Calculated properties

Q: What does CHGNet 0.3.0 (machine-learned potential) give for Sn$_{4}$Se$_{3}$S [Pm$\bar{3}$m] (lattice parameters set to Pb$_{4}$Se$_{3}$S values) (remark: without LO-TO splitting)?
A: The highest phonon wavenumber at q = 0 (without LO–TO splitting) is 45 cm^-1.

Task: estimate the PET-OMat-S (machine-learned potential) result for alpha-caesium lead triiodide (at 2 gigapascals) (remark: without LO-TO splitting).
Answer: highest phonon wavenumber at q = 0 (without LO–TO splitting) 101 cm^-1